Calculated properties

Ca3Au2Al4 (space group C2/m) by r2SCAN meta-GGA -> ε2 at 0.5 eV excluding the intraband (Drude) term 57, ε2 at 0.75 eV excluding the intraband (Drude) term 37, ε2 at 1 eV excluding the intraband (Drude) term 29, ε2 at 1.25 eV excluding the intraband (Drude) term 26, ε2 at 1.5 eV excluding the intraband (Drude) term 26, ε2 at 2 eV excluding the intraband (Drude) term 17
Mn4NiPt5 (space group Pmmm, No. 47) by r2SCAN meta-GGA -> NN Mn–Pt separation 2.67 Å, NN Ni–Pt separation 2.67 Å
K3DyY2O6 (space group C2/m, No. 12) by r2SCAN meta-GGA -> energy spacing of the two uppermost valence bands 0.00 eV
Zr5CoBi3 (space group P6_3/mcm, No. 193) by r2SCAN meta-GGA -> n(Zr 4d) per atom summed over filled states 3.3, occupied Zr 4d band center relative to the Fermi level -1.97 eV, n(Co 3d) per atom summed over filled states 7.8, occupied Co 3d band center relative to the Fermi level -2.21 eV, n(Bi 6s) per atom summed over filled states 1.6, occupied Bi 6s band center relative to the Fermi level -11.83 eV
MnH2Cl6 (space group C2/c, No. 15) by r2SCAN+U+rVV10 -> average atomic basin volume of manganese from Bader analysis 8.4 Å3, average atomic basin volume of hydrogen from Bader analysis 3.9 Å3, average atomic basin volume of chlorine from Bader analysis 29.2 Å3
CaNiAsH2 (space group P6_3/mmc, No. 194) by r2SCAN meta-GGA -> λ at the reflectance dip 660 nm, minimum reflectance of the dip 34 %
Ca2Au6Si (space group Fm-3m, No. 225) by r2SCAN meta-GGA -> mean atomic volume 20.4 Å³ per atom
TiWFe4 (space group F-43m, No. 216) by r2SCAN meta-GGA -> Js 1.34 T, spin polarization P at the Fermi energy 49 %